Calculated properties

a-InGaZnO4 at a low density of 5.53 g/cm³, Ga atom (bonded to 4 O; 3.15 Å from the defect) at an O vacancy (charge 0; the missing O was bonded to 2 In, 1 Ga and 1 Zn; nearest metals Ga at 1.4 Å, Zn at 1.6 Å, In at 2.5 Å, In at 2.9 Å and Ga at 3.1 Å); r²SCAN (remark: not checked against measurements; a learned potential made the glass; with the core hole its sign may differ); initial-state Ga 1s binding-energy shift (relative to its element's mean in the defect-free film) 0.36 eV; initial-state Ga 1s binding-energy shift (relative to the same atom without the defect) 0.03 eV
gaseous GaF3(NCMe), name: (acetonitrile)trifluorogallium; binary-encounter-Bethe (BEB) theory on Hartree-Fock orbitals with an ωB97M-V threshold (remark: not checked against measurements; its ionization threshold is unsure); total electron-impact ionization cross section at 200 eV 9.70 Å²; total electron-impact ionization cross section at 500 eV 6.40 Å²; total electron-impact ionization cross section at 1000 eV 4.11 Å²
gaseous In(SH), name: (sulfanyl)indium; ωB97M-V//ωB97X-D3(BJ); In 5p share of the extra electron's orbital in the relaxed anion 97 %; root-mean-square radius of the extra electron's orbital in the relaxed anion 2.7 Å
orthorhombic platinum digermanide (PtGe2) (space group Pnnm, No. 58), geometry optimized at the r²SCAN level, axis convention c < a < b; r²SCAN; mean Fermi velocity 6.56 ×10⁵ m/s
zinc-blende boron nitride, vanadium-for-boron substitution, lowest-energy configuration for each charge state; r²SCAN (remark: not checked against measurements); lowest principal value of the elastic dipole (positive if it expands the crystal) (charge -1, Fermi level at the valence band top) 28.1 eV; middle principal value of the elastic dipole (positive if it expands the crystal) (charge -1, Fermi level at the valence band top) 28.1 eV; highest principal value of the elastic dipole (positive if it expands the crystal) (charge -1, Fermi level at the valence band top) 33.8 eV
isolated N⁰–Te⁰ atom pair, lowest state identified, atoms colliding head-on, vs. initial relative kinetic energy; scalar-relativistic r2SCAN (remark: not checked against measurements); distance of closest approach (at 1 eV) 1.502 Å; distance of closest approach (at 3 eV) 1.445 Å; distance of closest approach (at 10 eV) 1.324 Å; distance of closest approach (at 30 eV) 1.154 Å; distance of closest approach (at 100 eV) 0.909 Å; distance of closest approach (at 300 eV) 0.671 Å
amorphous InGaZnO_x (In/Ga/Zn molar ratio 1/1/2), In atom (bonded to 5 O; 3.65 Å from the defect) at interstitial H (charge +1; as a hydroxyl; nearest metals Zn at 2.3 Å, In at 2.6 Å, In at 2.8 Å, Ga at 2.8 Å and Zn at 3.3 Å); r²SCAN (remark: not checked against measurements; a learned potential made the glass; without the cell's charged background, about 0.2 eV higher per unit of positive charge; with the core hole its sign may differ); initial-state In 1s binding-energy shift (relative to its element's mean in the defect-free film) 0.49 eV; initial-state In 1s binding-energy shift (relative to the same atom without the defect) 0.09 eV
ZB indium(III) phosphide, cobalt-for-indium substitution (Co_In), q = -1, S = 3/2, without phonon–carrier scattering, n_def = 1×10²⁰ cm⁻³; r2SCAN + T-matrix and Boltzmann transport (remark: this method missed its lab check on dopants that give free carriers; the defect's scattering is probably a little low; leaves out scattering by the defect's spin or reorientation); lattice thermal conductivity at 200 K 51.3 W/(m K); lattice thermal conductivity at 400 K 27.4 W/(m K); lattice thermal conductivity at 600 K 17.8 W/(m K)
rutile TiO2 with 2 Ti replaced by Al and 1 oxygen vacancy in a supercell of 8 formula units, most stable configuration found, (100)-oriented film, -1% in-plane biaxial strain, P1 symmetry, axes of the ideal rutile cell; DFT-LDA (remark: not checked against measurements; undoped rutile TiO2 comes out much too soft; includes local shifts around the defects); mean polar displacement of Ti along a 0.031 Å; mean polar displacement of Ti along b 0.029 Å; mean polar displacement of Ti along c 0.037 Å; ionic polarization from formal charges 10.6 μC/cm²
Al(C2H5)I2 on Al/Sc-terminated Al3Sc(111); RPBE//rev-vdW-DF2 (remark: the same calculation in rev-vdW-DF2 missed its lab check; some starts fell apart, so it may be short-lived); adsorption energy (negative if bound) -1.10 eV; formation energy (against Al(s), CH4(g), HI(g) and H2(g)) -1.42 eV
diamond cubic silicon (space group Fd-3m, No. 227), zinc–indium complex (Zn_Si–In_Si), charge 0, spin 1/2, about Cs symmetry, nucleus: Si with 3 Si at 2.32 to 2.36 Å and 1 In at 2.54 Å, 4.56 Å from the atom with the most spin, mean of 2 alike; DD-PBE0 on HSE06 geometries (remark: the cell is far too small for this state); net spin on the atom (in its Voronoi cell) 0.041 electrons
interstitial O near the interface of SiO2 on Si(001) under 1.5% biaxial compression, 0.1 Å into the Si from interface 1, bonded to 2 Si at charge 0, bonded to 2 Si at charge -2; HSE (remark: one site in one model; shallow levels aren't counted); stable charge across the gap of Si 0.00 e
α-cristobalite SiO2(101) with a surface F concentration of 4.9 × 10¹⁴ atoms/cm², etch step (*O)3SiF + FNO(g) → (*O)2SiF2 + *ONO (FNO breaking the Si-O back bond), computational cell spanning 1.63 nm² in the surface plane; r2SCAN+rVV10 (remark: not checked against measurements); adsorption energy before reaction (negative if bound) -0.32 eV; reaction energy (from the separated reactants to the product) 0.22 eV; reaction energy (from the separated reactants to the product, at the best site found) 0.07 eV
reaction Mo(N(CH3)2)4(g) + 3 CH3CH2OH(g) → Mo(s) + HN(CH3)2(g) + 3 CH3CHO(g) + 3/2 C2H2(g) + 3 HCN(g) + 17/2 H2(g); ωB97M(2) with measured sublimation enthalpies (remark: the same calculation in ωB97M-V missed its lab check); reaction enthalpy at 298 K 8.85 eV
amorphous HfO2 with 6.7 OH per nm², reaction Hf(NEtMe)4 → HfC12H32N4(H)* (in which the surface's O-H bond parts, with what it took from the surface in brackets; Hf(NEtMe)4 = tetrakis(ethylmethylamido)hafnium) at a full inhibitor layer of bis(dimethylamino)dimethylsilane (bound by SiMe2(NMe2)2 + H* → SiC4H12N* + C2H7N; 1.7 per nm²), 1.19 nm² cell; r2SCAN+rVV10 (remark: not checked against measurements; a product has no bond to the surface, and might desorb; one patch of a glass that a learned potential made); reaction energy (from the separated reactants to the adsorbed products) -0.72 eV
a-Si:H supercell of composition H12Si108 (hydrogen atomic fraction 10%), one Ne atom, at the minimum-energy site of one simulation cell, centre 2.24 Å from the closest atom of the guest-free glass, closest contact Ne···H = 2.36 Å; rev-vdW-DF2 on r2SCAN+rVV10 geometries (remark: not checked against measurements; a learned potential made the glass); solution energy (from the free gas, negative if bound) 0.02 eV